Crystal & Space group & System & Theory & Remark & Result \\
\hline
CBiO$_3$ & R$\bar{3}$m, no. 166 & nanosheet, 1 layer & DFT-LDA & - & electron affinity 3.48 eV \\
La$_6$Te$_3$SeS$_2$ & C2/m, no. 12 & - & PET-MAD-S 1.6 (machine-learned potential) & without LO-TO splitting & highest zone-center phonon 238 cm-1 \\
RbCN$_4$HO & P$\bar{1}$, no. 2 & phosphorus substitutional on carbon (PC), 1 in 6 & WC & - & calculated widest gap near the Fermi level 1.962 eV; calculated gap between filled and empty levels 0.865 eV \\
Tl2CdGeSe4 & I-42m & - & DFT-LDA & - & formation energy -0.37 eV/atom \\
Li$_2$FeBr$_4$ & Cmmm, no. 65 & - & HISS & - & calculated widest gap near the Fermi level 4.775 eV; calculated gap between filled and empty levels 4.775 eV; largest spin moment on one atom 3.733 μB \\
kyanite (Al$_2$SiO$_5$) & - & copper substitutional on silicon (CuSi) (site 2 of 2), 1 in 8 & DSH & - & calculated gap between filled and empty levels 3.435 eV; net spin moment of the cell 3 μB; largest spin moment on one atom 1.282 μB \\
MgBeZn$_2$O$_4$ & I$\bar{4}$2m, no. 121 & - & r2SCAN meta-GGA & - & onset of strong absorption (10 per μm) 4.283 eV; reflectance at 589 nm 9.574 %; refractive index at 589 nm 1.896; extinction coefficient at 589 nm 0.000; refractive index at 193 nm 1.970; extinction coefficient at 193 nm 0.439 \\
BaScAu(1 0 0) surface & P4/nmm, no. 129 & 14.5 Å film & BEEF-vdW & doubtful: it includes the strain energy of another functional's geometry & surface energy 0.71 J/m2 \\
TiCr$_2$ & Fd$\bar{3}$m, no. 227 & sodium substitutional on titanium (NaTi), 1 in 8 & DFT (PBEsol) & - & density of states within about 0.4 eV of the Fermi level 0.918 states/eV per atom \\
Ca$_4$Cu$_3$AgTe$_4$F$_4$ & I$\bar{4}$2m, no. 121 & - & HSE06 hybrid DFT & - & calculated band gap 2.56 eV \\
NiAgS4 & P2/c & neutral Ag vacancy, 24-atom cell & PBEsol+DMFT & - & largest lasting moment of a d shell in the paramagnet 0.294 μB; largest instantaneous moment of a d shell 1.073 μB \\
Ge$_7$Si$_5$C$_2$ & R3m, no. 160 & neutral germanium-site vacancy (VGe) (site 7 of 7), 42-atom cell, from the pure elements & DFT-LDA & doubtful: it includes the strain energy of another functional's geometry & formation energy 2.90 eV \\
LaTi$_2$Ga$_4$(1 0 1) surface & I4/mmm, no. 139 & 12.7 Å film & WC & doubtful: it includes the strain energy of another functional's geometry & surface energy 1.36 J/m2 \\
CsRb$_3$OBr$_2$ & Immm, no. 71 & - & MACE-MPA-0 (machine-learned potential) & - & formation energy -1.52 eV/atom \\
Ta3Ni2 & I4/mmm & neutral Ta-on-Ni antisite, 25-atom cell & DFT-LDA & - & density of states within about 0.4 eV of the Fermi level 0.866 states/eV per atom \\
ScAgCuIn(1 1 0) surface & F$\bar{4}$3m, no. 216 & 13.8 Å film & DFT (PBEsol) & - & density of states within about 0.2 eV of the Fermi level 0.531 states/eV per atom \\